Computed values

At the TASK level, V_O+Cl near the SiO₂-on-Si₃N₄ interface (z = 0.2 Å into amorphous Si₃N₄, with z = 0 at interface 1) (remark: one site in one model; shallow levels aren't counted; the defect moves or rebonds away from this site) shows an equilibrium charge state for E_F = E_VBM of a-Si₃N₄ of 1 e and an equilibrium charge state at E_F = E_C in a-Si₃N₄ of -1 e.